IrCo in Pmma, No. 51 by DFT-r2SCAN → density of states at the Fermi level with spin-orbit coupling 0.95 per eV per atom, E_coh with spin-orbit coupling 5.48 eV per atom
Mn2NiPd5 in I4/mmm by DFT-r2SCAN → absorptive part of the interband relative permittivity at 0.5 eV 35, absorptive part of the interband relative permittivity at 0.75 eV 31, absorptive part of the interband relative permittivity at 1 eV 24, absorptive part of the interband relative permittivity at 1.25 eV 22, absorptive part of the interband relative permittivity at 1.5 eV 21, absorptive part of the interband relative permittivity at 2 eV 21
CrP4O12 in C2/c, No. 15 by r2SCAN+U → mean Bader charge on chromium atoms 2.14 e, mean Bader charge on phosphorus atoms 3.87 e, mean Bader charge on oxygen atoms -1.47 e
Au3SbS3 in P2_1/c, No. 14 by r2SCAN+rVV10 → 5d orbital population per Au atom (occupied states) 9.6, occupied Au 5d band centre relative to the VBM -3.63 eV, 5s orbital population per Sb atom (occupied states) 1.8, occupied Sb 5s band centre relative to the VBM -8.73 eV, 5p orbital population per Sb atom (occupied states) 2.5, 3p orbital population per S atom (occupied states) 4.6
ZrRb2F6 in P-3m1, No. 164 by DFT-r2SCAN → energy above hull (E_hull) 0.0 meV per atom, E_coh per atom 5.06 eV per atom, ρ 4.04 g cm⁻³
BiInAu in C2/m, No. 12 by r2SCAN+rVV10 → DOS at the Fermi level 0.34 per eV per atom
Hg2Rb3Br5Cl2 in I4/mmm, No. 139 by DFT-HSE06 → calculated lowest direct bandgap 1.93 eV, calculated Eg^SOC 0.72 eV, calculated lowest direct bandgap including spin-orbit interaction 1.75 eV
HfAg2Cs2S4 in C222, No. 21 by DFT-HSE06 → calculated E_gap 3.16 eV
Y2NiPt3Al4 in P-4m2 by DFT-r2SCAN → size of the spin moment per nickel atom with spin-orbit interaction included 0.40 Bohr magnetons
PuUKCl6 in P-31c, No. 163 by r2SCAN+U → site-resolved magnetic moment (U) 2.76 Bohr magnetons, site-resolved magnetic moment (Pu) 5.44 Bohr magnetons
TiNpRbO5 in C2/c, No. 15 by r2SCAN+U → total magnetic moment per atom 0.25 μ_B/atom
Ir2AuB2 in I4/mmm by DFT-r2SCAN → average Bader volume of Ir 16.3 Å^3, average Bader volume of Au 17.7 Å^3, average Bader volume of B 5.3 Å^3
Mn2Ni9Ga in P4/mmm by DFT-r2SCAN → average Bader volume of Mn 10.0 Å^3, average Bader volume of Ni 11.4 Å^3, average Bader volume of Ga 10.9 Å^3
Ta3TiC4 in Pm-3m, No. 221 by DFT-r2SCAN → DOS at the Fermi level 0.29 per eV per atom
La3Ga3Si2 in Cmcm by DFT-r2SCAN → shortest Ga–Ga distance 2.41 Å, dNN(Ga–Si) 2.45 Å, dNN(La–Ga) 3.09 Å, dNN(La–Si) 3.13 Å
FeBaF5 in C2/c, No. 15 by r2SCAN+U → energy separation to the next conduction band of the same spin 0.00 eV, mh 18 m_0, hole density-of-states effective mass 12 m_0, effective density of states for holes at room temperature 1e+21 cm^-3, energy separation to the next valence band of the same spin 0.00 eV